With r²SCAN+rVV10, we obtain for a Cr3C2(001)/AlInN2(100) [wurtzite (11-20)] junction (remark: this method failed a lab check: work of separation) an ideal work of separation (W_sep) of 3.01 J m-2.

Calculations on F-43m InAs(110) on P-4m2 InGaSb2(112) [zincblende (110)], fit 2 with r²SCAN+rVV10 with dielectric-dependent hybrid r²SCAN band edges (remark: not checked against measurements) yield a valence band offset ΔEv (positive if lower in InGaSb2) of -0.67 eV and a conduction band offset ΔEc (positive if lower in InGaSb2) of -0.44 eV.